We ran vdW-DF-C09 on Sr2Ca2SnGe (Pmn21) and found that its mean atomic volume is 31.7 Å³ per atom.